Calculations on interstitial H near the a-SiO2/a-InGaZnO4 interface (4.1 Å into the amorphous SiO2 from interface 2, bonded to 1 O at charge +1, bonded to 1 Si at charge -1) with TASK (remark: one site in one model; a metastable level in HSE06; not converged with the cell's size; the same calculation in HSE06 missed its lab check) yield a thermodynamic charge-state transition energy (0/-1) measured from the valence band top of amorphous InGaZnO4 of 1.58 eV. With hybrid DFT (HSE06), we obtain for V_O with 2 N substituting for 2 adjacent O, near the amorphous Al2O3/amorphous InGaZnO4 interface (2.4 Å into the amorphous InGaZnO4 from interface 1) (remark: one site in one model; the glass itself may hold the carrier; a nearby site is lower; a lower state of another sort isn't counted; the defect moves or rebonds away from this site; includes a wider rearrangement of the stack; this method missed its lab check) a thermodynamic charge-state transition energy (+4/+3) measured from the valence band top of amorphous InGaZnO4 of 2.26 eV, a thermodynamic charge-state transition energy (+4/0) measured from the valence band top of amorphous InGaZnO4 of 2.32 eV and a thermodynamic charge-state transition energy (+3/0) measured from the valence band top of amorphous InGaZnO4 of 2.33 eV.